Computed values

Crystal  Symmetry  Case  measured  Theory  Remark  Result
SnGe5N8  Pm  -  -  DFT (PBEsol)  -  shortest distance from N to its first shell of neighbours 1.804 Å; longest distance from N to its first shell of neighbours 2.031 Å
rhombohedral Al₂CS  R3m  (0001) in-plane biaxial strain of -2.4%  -  MACE-MPA-0 (machine-learned potential)  -  energy relative to the unstrained cell 17.85 meV/atom; mean in-plane stress, positive in tension -8.005 GPa
B2 FeCo  -  -  ordered moment = 2.9 μB (for Fe)  DFT-LDA  -  elastic constant C12 211.6 GPa; elastic constant C44 155.6 GPa; largest spin moment on one atom 2.586 μB; Poisson's ratio (Hill average) 0.319; longitudinal speed of sound in a polycrystal 6.514 km/s; transverse speed of sound in a polycrystal 3.355 km/s
spinel CdIn2Se4  Fd-3m  -  CdIn2Se4 (β): smallest direct gap = 1.49 eV (300 K, unpolarized, absorption)  DFT (PBE)  doubtful: the gap is so narrow that the bands may be crossed or inverted  calculated smallest direct gap 0.121 eV
monoclinic Bi₃SbSeTe₅  Cm  ε_biax = +2% in the (100) plane, all other strains zero  -  HSE06@PBE  -  calculated band gap 0.4 eV
monoclinic Pd₄GeSi₃  Pm  -  -  DFT (PBE)  -  formation energy -0.5 eV per atom
NaSbTe2  P4/mmm  -  -  BLYP  -  volume 33 Å³ per atom
TaNbN2  P3m1  -  -  r2SCAN+rVV10  -  density of states within about 0.2 eV of the Fermi level 0.234 states/eV per atom; mean Fermi velocity 3.295 10⁵ m/s
W2TeSe3  -  sheet  -  r2SCAN meta-GGA  doubtful  ionization potential 5.4 eV
tetragonal TaNbCN  P4/mmm  -  -  DFT (PBEsol)  -  formation energy -0.9 eV per atom
Ti2RuAlO6  C2/m  at 12 GPa  -  DFT (PBEsol)  -  density of states within about 0.2 eV of the Fermi level 0.694 states/eV per atom; spin polarisation near the Fermi level 64.30 %
ZnGeCl₆  -  2D form  -  PBE+SOC  doubtful: it includes the strain energy of another functional's geometry  formation energy -1.0 eV per atom